Q: What does DFT-r2SCAN give for Tm5Pd2Tl (I4/mcm) (remark: 4f moments left out)?
A: The net spin moment is 0.0 μB/atom.

Task: estimate the r2SCAN+rVV10 result for YBiO4 (P4/nbm).
Answer: net spin moment 0.0 μB/atom

Q: What does DFT-r2SCAN give for Rb2ZrF6 (P-3m1)?
A: The net spin moment is 0.0 μB/atom.

Task: estimate the r2SCAN+rVV10 result for ZrTeI (Pmn21).
Answer: net spin moment 0.0 μB/atom

Task: estimate the r2SCAN+D4 result for half-Heusler ThRhSb.
Answer: net spin moment 0.0 μB/atom

Q: What does DFT-r2SCAN give for Hf2Ga2C (P-3m1)?
A: The net spin moment is 0.0 μB/atom.

Task: estimate the r2SCAN+rVV10 result for Tl2Zn3Se2S2 (P-4m2).
Answer: net spin moment 0.0 μB/atom

Q: What does DFT-r2SCAN give for K2Tl10U3O15 (C2/m)?
A: The net spin moment is 0.0 μB/atom.